DFT results

[HSE06 hybrid DFT] ordered W0.5Mo0.5Ge2(110) surface in P4/mmm, 4.7-Å-thick slab (remark: doubtful: it includes the strain energy of another functional's geometry): surface energy σ = 1.86 J m⁻²
[HSE06 hybrid DFT] Mg3Si2 (magnesium silicide) in P4_32_12, (100) surface plane, 10.4-Å-thick slab (remark: doubtful: it includes the strain energy of another functional's geometry): surface energy σ = 0.71 J m⁻²
[HSE06 hybrid DFT] ScIrCoGa intermetallic in F-43m, (110) surface plane, 10.7-Å-thick slab (remark: doubtful: it includes the strain energy of another functional's geometry): surface energy σ = 1.15 J m⁻²
[HSE06 hybrid DFT] InGaTe (indium gallium telluride) in P3m1, (11-20) surface plane, 10.4-Å-thick slab (remark: doubtful: it includes the strain energy of another functional's geometry): surface energy σ = 0.25 J m⁻²